DFT results

According to DFT-HSE06, the Cl_O–V_Al pair in alpha-Al2O3 (charge +1, spin 1/2, about C1 symmetry, nucleus: O with 3 Al at 1.78 to 1.87 Å, 4.3 Å from the atom with the most spin) (remark: the ground state is unsure) has a net p-electron spin within the atom's projector augmented-wave sphere of 0.022 electrons.